[HSE06 hybrid DFT] Ti5TaC5 [#2], neutral vacancy on the C sublattice (site 2 of 3), supercell size: 33 atoms (remark: doubtful: the average over energy may be far from the value at the Fermi level itself, and can even change the other way): density of states N(E) averaged over approximately E_F ± 0.4 eV = 0.292 states/eV per atom
[HISS] Ti2Cu2Al11Ga [#12], middle one of the dopant pairs: density of states N(E) averaged over approximately E_F ± 0.4 eV = 0.230 states/eV per atom
[HSE06 hybrid DFT] dizirconium silicide (Zr2Si) [#140], Ni-on-Zr substitution, site fraction 1/16: density of states N(E) averaged over approximately E_F ± 0.4 eV = 0.484 states/eV per atom
[r2SCAN-L] NbW2AlN4 [#6], neutral vacancy on the N sublattice (site 2 of 4), supercell size: 32 atoms: density of states N(E) averaged over approximately E_F ± 0.4 eV = 0.340 states/eV per atom
[r2SCAN meta-GGA] Ag2GaGeTe4 [#82]: density of states N(E) averaged over approximately E_F ± 0.4 eV = 0.313 states/eV per atom
[HSE06 hybrid DFT] Sc3SiC [#221], neutral C-on-Si antisite, supercell size: 35 atoms: density of states N(E) averaged over approximately E_F ± 0.4 eV = 0.424 states/eV per atom
[TM] 2H-niobium diselenide: density of states N(E) averaged over approximately E_F ± 0.4 eV = 0.723 states/eV per atom
[r2SCAN meta-GGA] Y6PAs5 [#12], Ba-on-Y substitution (site 1 of 2), site fraction 1/18: density of states N(E) averaged over approximately E_F ± 0.4 eV = 0.151 states/eV per atom